α-cristobalite SiO2(101) with a single-silanol density of 4.9 nm⁻², band of the antisymmetric N-C stretch of CH3 bonded to N (mixed with the skeletal bend at Si bonded to C, two N and O; the higher in wavenumber of 2 such; one mode per cell) at the reacting site after the step O-H* + SiMe2(NMe2)2 → O-SiMe(NMe2)2* + CH4, 1.6 nm² cell
functional: PBEsol
remark: not checked against measurements; the product may have lower forms; rough, from few k-points
IIR per cell (in-plane, x + y): 41 km/mol

Si(111), with one H on each top Si atom, band of the rock of CH3 bonded to C (mixed with the C-C stretch of CH3 bonded to C; the higher in wavenumber of 2 such; 3 modes per cell) at the reacting site after the step Si-H* + Hf(NEtMe)4 → Si-Hf(NEtMe)3* + HNEtMe, 1.2 nm² cell
functional: PBEsol
remark: not checked against measurements; the product may have lower forms
out-of-plane IR intensity per cell: 1.3 km/mol